When tetragonal GaCrSnO<sub>6</sub> in P4<sub>2</sub>nm is calculated with r2SCAN+U, the Cr quadrupolar coupling magnitude is 26.9 MHz, the highest nuclear quadrupole resonance frequency of chromium is 13.5 MHz, the electric field gradient V<sub>zz</sub> at Sn is 6.18 ×10²¹ V/m² and the Sn-site field-gradient asymmetry parameter is 0.33.
We ran r2SCAN on Ca₃Er₂N₆Pu in C2/m and found that its cell volume per atom is 14 Å³/atom.
We ran r2SCAN on orthorhombic LiAlSiO<sub>4</sub>·H<sub>2</sub>O in Pna2<sub>1</sub> and found that its m<sub>h</sub>* along a is 3.8 m_0, its hole effective mass along [001] is 14 m_0 and its hole effective mass along the b axis is 16 m_0.
When triclinic C<sub>18</sub>H<sub>18</sub>N<sub>6</sub>O<sub>12</sub> in P-1 is calculated with r2SCAN+rVV10, the shortest H–N bond length is 1.05 angstrom, the shortest C–H bond length is 1.08 angstrom, the shortest O–N bond length is 1.22 angstrom, the shortest C–O bond length is 1.26 angstrom and the shortest C–C bond length is 1.38 angstrom.
We ran r2SCAN+rVV10 on C14H15BrN2O in P21 and found that its E_above_hull is 293 meV atom⁻¹, its atomization energy per atom is 4.77 eV atom⁻¹ and its D<sub>calc</sub> is 1.58 g/cm3.
When monoclinic VNi<sub>2</sub>PdPt in P2<sub>1</sub>/m is calculated with r2SCAN, the L* (CIELAB colour) is 87, the CIELAB a* is -1, the CIELAB b* is 1 and the C* (CIELAB color) is 1.
When Rb<sub>2</sub>LiYBr<sub>6</sub> elpasolite is calculated with r2SCAN+rVV10, the cell volume per atom is 32 Å³/atom.
When monoclinic Sc<sub>3</sub>InSn<sub>2</sub> in C2/c is calculated with r2SCAN, the Im ε<sub>inter</sub> at ħω = 0.5 eV is 48, the Im ε<sub>inter</sub> at ħω = 0.75 eV is 39, the Im ε<sub>inter</sub> at ħω = 1 eV is 36, the Im ε<sub>inter</sub> at ħω = 1.25 eV is 32, the Im ε<sub>inter</sub> at ħω = 1.5 eV is 26 and the Im ε<sub>inter</sub> at ħω = 2 eV is 23.